| crystal | symmetry | system | functional | remark | isotropic ⁶⁹Ga hyperfine coupling a [MHz] | axial ⁶⁹Ga hyperfine coupling b (A∥ = a + 2b) [MHz] |
|---|---|---|---|---|---|---|
| gallium nitride | - | Cr incorporated on the Ga sublattice, charge -1, spin 2, about C3v symmetry, nucleus: Ga with 4 N at 1.91 to 1.96 Å, 3.19 Å from the atom with the most spin, mean of 3 alike | PBEsol on HSE06 geometries | the isotropic part lacks core polarization | 10.3 | 0.56 |
| gallium phosphide | - | defect pair of O incorporated on the P sublattice and Zn incorporated on the Ga sublattice, charge -1, spin 1/2, about Cs symmetry, nucleus: Ga with 4 P at 2.35 to 2.37 Å, 3.92 Å from the atom with the most spin, mean of 2 alike | HSE06 | this charge is never the stable one; the isotropic part lacks core polarization | 146 | 5.72 |
| β-gallium oxide | C2/m | Re incorporated on the Ga sublattice, charge +2, spin 1, on the Ga site with 6 O at a mean 2.00 Å, about C1 symmetry, nucleus: Ga with 4 O at 1.81 to 1.90 Å, 3.42 Å from the atom with the most spin | PBEsol on HSE06 geometries | the isotropic part lacks core polarization | 29.3 | 1.97 |
| gallium arsenide | - | defect pair of a Ga-on-As antisite defect and a H interstitial, charge 0, spin 1/2, about Cs symmetry, nucleus: Ga with 1 H at 1.69 Å and 3 Ga at 2.37 to 2.57 Å, part of the defect and with the most spin | HSE06 | the isotropic part lacks core polarization | -60.5 | 78.2 |